CuPS in Pmn2₁ by r2SCAN -> lowest ω_opt(Γ) (< 0 if imaginary) 101.2 cm⁻¹
boron iodide in P6₃/m, at 6 GPa by DD-RSH-CAM -> theoretical direct gap Eg,dir 3.329 eV
Pb₄AgAu in P4/mmm by PET-OMAD-S (machine-learned potential) -> V/N 27.5 Å³ per atom
L21 InPd₂Gd, +1% biaxial strain in the (001) plane by WC -> average DOS within approximately ±0.2 eV of the Fermi level 0.569 states/eV per atom, average vF 6.133 10⁵ m/s, spin polarization P close to the Fermi level -1.63 %, largest on-site spin moment 6.987 μ_B
ordered Si₀.₂₅Ge₀.₇₅O₂ in P-4, -2.4% biaxial strain in the (001) plane by PBEsol -> strain energy per atom 1.935 meV atom⁻¹, average in-plane stress (tensile positive) -0.814 GPa
HfZr2 in P6/mmm, -0.5% biaxial strain in the (0001) plane by HSE06 (remark: without LO-TO splitting) -> highest optical phonon frequency at Γ 154 cm⁻¹
ordered AgGe₀.₅Si₀.₅Se₂ in Fmm2 by rMS-RPBEl -> heat of formation -0.14 eV atom⁻¹
MoTaTi₆Ge₄ in C2/m by r2SCAN -> average DOS within approximately ±0.4 eV of the Fermi level 0.692 states/eV per atom
Sn₂Ru₂Ba in I4/mmm by r2SCAN+rVV10 -> average DOS within approximately ±0.2 eV of the Fermi level 0.375 states/eV per atom
ordered Cd₀.₅Hg₀.₅Be₂S₃ in P3m1 by r2SCAN -> heat of formation -0.86 eV atom⁻¹
SnHf₅Se₁₂ in F222 by AM05 (remark: doubtful: it includes the strain energy of another functional's geometry) -> energy relative to the composition-weighted average of SnSe₂ and HfSe₂ in their Fdd2 forms 29.82 meV atom⁻¹
GeBiSe₃ in R-3, on the lattice of SiBiSe3 by rVV10 (remark: doubtful: the gap is so narrow that the bands may be crossed or inverted) -> theoretical bandgap energy 0.06 eV
Al₄AsSe₃ in I4/mmm, on the lattice of Al4AsS3 by HISS -> theoretical bandgap energy 0.00 eV
Pt₂MnTi in I4/mmm by HSE06 -> V/N 15.1 Å³ per atom
LaIr2In2 in I4/mmm by vdW-DF3-opt2 -> theoretical bandgap energy 0.00 eV
zinc metagermanate in Amm2 by RPA@r2SCAN -> heat of formation -1.77 eV atom⁻¹
Na₂CsAs in Fm-3m by PBEsol -> C44 0.72 GPa
rhombohedral C3S in R3m, -0.5% uniaxial strain along [0001] by PET-MAD-S 1.6+D3(BJ) (machine-learned potential) -> strain energy per atom 0.140 meV atom⁻¹, axial stress under uniaxial loading (tensile positive) -0.698 GPa
Al2SiS in I-42d by mBEEF -> electron effective mass m* 0.37 mₑ
rhombohedral nickel(III) fluoride in R-3c by rMS-RPBEl -> largest on-site spin moment 0.945 μ_B
Zr₂N₂Te in P6₃/mmc, at 5 GPa by r2SCAN -> V/N 16.2 Å³ per atom
Zr₂Hf₄Mg₃ in P-1, at 4 GPa by SG4 -> average DOS within approximately ±0.2 eV of the Fermi level 0.582 states/eV per atom
Ag₂ZnPt in P-6m2, on the lattice of PtAuAg2 by r2SCAN -> average DOS within approximately ±0.2 eV of the Fermi level 0.353 states/eV per atom, free-carrier plasma energy averaged over all directions 7.151 eV, free-carrier plasma energy in the ab plane 7.927 eV, ωp ∥ c 5.266 eV, mean ρ0 × λ over crystal directions 9.404 10⁻¹⁶ Ω m², basal-plane ρλ 7.608 10⁻¹⁶ Ω m²
Cu₂ScLuO₂Te₂ in P4mm, on the lattice of LuScCu2O2Se2 by MACE-MPA-0 (machine-learned potential) (remark: without LO-TO splitting) -> highest optical phonon frequency at Γ 491 cm⁻¹
ordered Cd₀.₅Hg₀.₂₅Zn₀.₂₅Se in Cm, +1.6% biaxial strain in the (001) plane by r2SCAN -> strain energy per atom 2.701 meV atom⁻¹, average in-plane stress (tensile positive) 0.984 GPa
ordered In₀.₅Ga₀.₅P₀.₇₅As₀.₂₅ in P-4m2 by PET-OMAD-S (machine-learned potential) -> V/N 23.3 Å³ per atom
barium hexafluorostannate in Fm-3m, -0.8% biaxial strain in the (001) plane by PBEsol+D3 -> strain energy per atom 1.222 meV atom⁻¹, average in-plane stress (tensile positive) -1.087 GPa
ordered In₀.₈Al₀.₂P in I-4 by AK13 -> directionally averaged hole effective mass (harmonic mean) 0.317 mₑ
AlAgPdHf in F-43m by rMS-RPBEl -> heat of formation -0.54 eV atom⁻¹
ZnPt₃Ca₂ in R-3m by r2SCAN -> intrinsic resistivity at 300 K 14.7 μΩ cm
ordered InAs₀.₈Sb₀.₂ in I-4 by HSE06 -> electron effective mass m* 0.02 mₑ
copper(I) tetracyanoborate in P-43m, -2.4% biaxial strain in the (111) plane by N12 -> static k value 3.2